First-principles data

Within GGA-PBEsol, Si7Ge9 (No. 156) ([0001] axis strained uniaxially by +1.6%) is found to have an E_strain of 2.987 meV per atom and a uniaxial stress (tension positive) of 2.769 GPa.